DFT results

At the r2SCAN with HSE06's opening level, amorphous SiO2/largely crystalline HfO2 with an oxide layer of 75% Dy and 25% B (remark: a learned potential made the glass; 4f levels left out) shows a computed slab energy gap (Ec − Ev) of 5.055 eV.